{"compound": "Hf₂TiGeO₈", "space_group": "P2/m", "method": "DFT-PBEsol", "volume [Å³/atom]": 11.1}
{"compound": "PdNi₃Si₄", "space_group": "Pm", "system": "-2% uniaxial strain along [001]", "method": "DFT-PBEsol", "volume [Å³/atom]": 12.4}
{"compound": "Hg₃S₂Te", "space_group": "I-4m2", "method": "WC", "volume [Å³/atom]": 28.6}
{"compound": "W₃SnS₄Se₄", "space_group": "Pmm2", "method": "PBE+D3(BJ)", "volume [Å³/atom]": 20.1}
{"compound": "ordered Ga₀.₆Al₀.₄Sb", "space_group": "R3m", "method": "DFT (r2SCAN)", "volume [Å³/atom]": 29.1}
{"compound": "ordered Mg₀.₂₅Zn₀.₇₅O", "space_group": "Cc", "method": "PET-OMat-S (machine-learned potential)", "volume [Å³/atom]": 12.4}
{"compound": "PbHg₂Zn₂S₅", "space_group": "Imm2", "method": "revTPSS", "volume [Å³/atom]": 24.4}
{"compound": "ordered NiGe₀.₁₂₅Si₀.₈₇₅", "space_group": "Cm", "method": "DFT-PBE", "volume [Å³/atom]": 12.4}